When Zr₄N₃ in C2/m, No. 12 is calculated with r2SCAN, the net magnetic moment μ is 0.00 μB/atom. When ZnCN₂ in P4₂/mmc, No. 131 is calculated with HSE06, the net magnetic moment μ is 0.00 μB/atom. When NbTe₄Br in C2/c, No. 15 is calculated with HSE06, the net magnetic moment μ is 0.00 μB/atom. When β-Bi₂Ti₄O₁₁ is calculated with r2SCAN, the net magnetic moment μ is 0.00 μB/atom. When Sc3Tc in P63/mmc is calculated with r2SCAN, the net magnetic moment μ is 0.00 μB/atom. When Ag2Te3 in Fdd2 is calculated with r2SCAN+rVV10, the net magnetic moment μ is 0.00 μB/atom. We ran rev-vdW-DF2 on CaBi2Se4 in R-3m and found that its net magnetic moment μ is 0.00 μB/atom. When TiSn₃O₈ in Immm, No. 71 is calculated with r2SCAN, the net magnetic moment μ is 0.00 μB/atom.